First-principles data

Crystal, Case, Theory, Remark, Result, experiment
α-Ga₂O₃(11-20) contacted by MoPt₂Si₃, -, r2SCAN with HSE06 band edges, this method failed its lab check, Schottky barrier Φn 0.33 eV; Schottky barrier Φp 4.30 eV, -
Pm-3m LaPd3(111) on P41212 SiO2(101), -, r2SCAN+rVV10 with HSE06 band edges, this method failed a lab check: a barrier's change between two metals on one substrate, Schottky barrier Φn 2.87 eV; Schottky barrier Φp 4.68 eV, -
tetragonal GeO₂(100) contacted by bcc Ra(110), -, r2SCAN+rVV10 with HSE06 band edges, this method failed a lab check: a barrier's change between two metals on one substrate, Schottky barrier Φn 0.23 eV; Schottky barrier Φp 3.52 eV, -
SiC(110) [F-43m] contacted by hexagonal C(0001), -, r2SCAN+rVV10 with HSE06 band edges, this method failed a lab check: a barrier's change between two metals on one substrate, Schottky barrier Φn 0.67 eV; Schottky barrier Φp 1.56 eV, "C on SiC (4H): Schottky barrier for holes 2.7 eV (graphite multilayer contact, solid state graphitization); C on SiC (6H): Schottky barrier for electrons 0.3 eV (single crystal, (0001) face, n-type, contact is few-layer graphene of 5-6 monolayers, core-level photoelectron spectroscopy)"
YGa on AlN(0001), -, r2SCAN with HSE06 band edges, this method failed its lab check, Schottky barrier Φn 2.23 eV; Schottky barrier Φp 3.38 eV, -
CdTe(001) contacted by ZrIr₂, -, r2SCAN with HSE06 band edges, this method failed its lab check, Schottky barrier Φn 0.81 eV; Schottky barrier Φp 0.43 eV, -
interface between Ag(111) and Li₂SiO₃(100) (lithium metasilicate structure), -, r2SCAN+rVV10 with HSE06 band edges, -, Schottky barrier Φn 3.66 eV, -
Pbam Ru5Si3(100) on P42/nmc ZrO2(001), -, r2SCAN+rVV10 with HSE06 band edges, this method failed a lab check: a barrier's change between two metals on one substrate, Schottky barrier Φn 1.48 eV; Schottky barrier Φp 4.21 eV, -
3C-SiC(110) contacted by PtGe₂, -, r2SCAN with HSE06 band edges, this method failed its lab check, Schottky barrier Φn 0.52 eV; Schottky barrier Φp 1.70 eV, -
"Si(111) contacted by BaSi, with segregated P", -, r2SCAN with HSE06 band edges, this method failed its lab check, Schottky barrier Φn 0.51 eV; Schottky barrier Φp 0.61 eV, -
AlSb(001) contacted by Zr₃Ga₂, -, r2SCAN with HSE06 band edges, this method failed its lab check, Schottky barrier Φn 0.74 eV; Schottky barrier Φp 0.83 eV, -
AlGaN₂(000-1) contacted by IrSn₂, -, r2SCAN with HSE06 band edges, this method failed its lab check, Schottky barrier Φn 3.04 eV; Schottky barrier Φp 1.15 eV, -
interface between Si₀.₆La₀.₄O₁.₈ and 4H-SiC, -, r2SCAN with hybrid band edges, a learned potential made the glass; this method failed a lab check: barrier for electrons, electron injection barrier 2.244 eV, -
rhombohedral InSe(0001) contacted by 1T-PdTe₂(0001), -, r2SCAN+rVV10 with HSE06 band edges, this method failed a lab check: a barrier's change between two metals on one substrate, Schottky barrier Φn 0.21 eV; Schottky barrier Φp 0.92 eV, -
Fm-3m Ag(100) on P-4m2 InGaSb2(001) [zincblende (100)], -, r2SCAN+rVV10 with HSE06 band edges, this method failed a lab check: a barrier's change between two metals on one substrate, Schottky barrier Φn 0.11 eV; Schottky barrier Φp 0.01 eV, -
substitutional Te on the As site at the TiN(001)/In₀.₅Ga₀.₅As(001) interface, 1.44×10¹⁴ cm⁻², HSE, the Fermi level reaches a band edge; an idealized interface; the same calculation in r2SCAN failed its lab check on Si and Ge, "n-type SBH 0.00 eV; φB,p 0.63 eV", -
orthorhombic Si₂N₂O(010) contacted by cubic MgAu(110), -, r2SCAN+rVV10 with HSE06 band edges, this method failed a lab check: a barrier's change between two metals on one substrate, Schottky barrier Φn 3.42 eV; Schottky barrier Φp 3.23 eV, -
4H SiC(10-10) contacted by cubic Fe(110), -, r2SCAN+rVV10 with HSE06 band edges, this method failed a lab check: a barrier's change between two metals on one substrate, Schottky barrier Φn 1.63 eV; Schottky barrier Φp 1.51 eV, -
P63/mmc Hf2S(10-12) on P2/c ScTaO4(11-1), -, r2SCAN+rVV10 with HSE06 band edges, this method failed a lab check: a barrier's change between two metals on one substrate, Schottky barrier Φn 0.80 eV; Schottky barrier Φp 4.99 eV, -
interface between Pd(111) and Hf-terminated SrHfO₃(010) (orthorhombic perovskite structure), -, r2SCAN+rVV10 with HSE06 band edges, -, Schottky barrier Φn 3.12 eV, -
4H-SiC(000-1) contacted by YPt₂, -, r2SCAN with HSE06 band edges, this method failed its lab check, Schottky barrier Φn 1.17 eV; Schottky barrier Φp 1.97 eV, -
Au(111) on HfO2(101) (tetragonal zirconia structure), -, r2SCAN+rVV10 with HSE06 band edges, -, Schottky barrier Φn 2.90 eV, "Au on HfO2: Schottky barrier for electrons 3.7 eV (ALD film on (100) Si, internal photoemission)"
Ge(111) contacted by RuGa, -, r2SCAN with HSE06 band edges, this method failed its lab check, Schottky barrier Φn 0.66 eV; Schottky barrier Φp -0.01 eV, -
interface between GaScO₃ and 4H-SiC, -, r2SCAN with hybrid band edges, a learned potential made the glass; this method failed a lab check: barrier for electrons, electron injection barrier 0.153 eV, -